{"formula": "Li2IrGa", "sg": "F-43m", "xc": "DFT (PBEsol)", "mean density of states in a window of roughly ±0.2 eV centred on EF [states/eV per atom]": 0.290, "average Fermi velocity [10⁵ m/s]": 8.299}
{"formula": "InSb", "sg": "Pmmn", "case": "-3% uniaxial strain along [010]", "xc": "DFT (PBE)", "mean density of states in a window of roughly ±0.2 eV centred on EF [states/eV per atom]": 0.409, "stress along the uniaxial loading direction (positive for tension) [GPa]": -0.143}
{"formula": "NdPd₂Si₂", "sg": "I4/mmm", "case": "+2.4% (001) biaxial strain, out-of-plane dimension fixed", "xc": "DFT (r2SCAN)", "mean density of states in a window of roughly ±0.2 eV centred on EF [states/eV per atom]": 0.689, "DOS spin polarization near EF [%]": 17.20, "max. atomic spin moment ms [μ_B]": 2.814}
{"formula": "Ca₂As", "sg": "Fm-3m", "xc": "PBE+D3(BJ)", "mean density of states in a window of roughly ±0.2 eV centred on EF [states/eV per atom]": 0.446, "average Fermi velocity [10⁵ m/s]": 4.926}
{"formula": "CuGaTe₂", "sg": "C2/m", "xc": "DFT (r2SCAN)", "mean density of states in a window of roughly ±0.2 eV centred on EF [states/eV per atom]": 0.584, "average Fermi velocity [10⁵ m/s]": 6.611}
{"formula": "Ni₂CuSn", "sg": "Amm2", "case": "pressurized to 4.5 GPa", "xc": "DFT (r2SCAN)", "mean density of states in a window of roughly ±0.2 eV centred on EF [states/eV per atom]": 0.560}
{"formula": "PtNiAlAs", "sg": "Pmn2₁", "case": "+1.5% (001) biaxial strain", "xc": "DFT (PBE)", "mean density of states in a window of roughly ±0.2 eV centred on EF [states/eV per atom]": 0.328, "strain energy [meV per atom]": 3.450, "average in-plane stress (tensile positive) [GPa]": 2.243}
{"formula": "TaWMo₂", "sg": "P2/m", "case": "+2% (001) biaxial strain, out-of-plane dimension fixed", "xc": "SCAN", "mean density of states in a window of roughly ±0.2 eV centred on EF [states/eV per atom]": 0.398, "average Fermi velocity [10⁵ m/s]": 7.400}
{"formula": "V₄CN₃", "sg": "P3m1", "case": "pressurized to 4.5 GPa", "xc": "DFT (PBE)", "mean density of states in a window of roughly ±0.2 eV centred on EF [states/eV per atom]": 0.716}
{"formula": "Re₃Mn₃In₂C₂", "sg": "P-4m2", "xc": "DFT (PBE)", "remark": "not the ground state", "mean density of states in a window of roughly ±0.2 eV centred on EF [states/eV per atom]": 0.772, "DOS spin polarization near EF [%]": -15.38, "max. atomic spin moment ms [μ_B]": 2.282}
{"formula": "hexagonal ε-NbN", "case": "relaxed from P63/mmc", "xc": "DFT (PBE)", "mean density of states in a window of roughly ±0.2 eV centred on EF [states/eV per atom]": 0.598}
{"formula": "HfMoN₂", "sg": "P-6m2", "xc": "DFT (PBEsol)", "mean density of states in a window of roughly ±0.2 eV centred on EF [states/eV per atom]": 0.285, "average Fermi velocity [10⁵ m/s]": 2.371, "VRH shear modulus G [GPa]": 196.0, "aggregate Young's modulus Y (VRH) [GPa]": 486.9, "C11 [GPa]": 551.4, "C12 [GPa]": 183.3}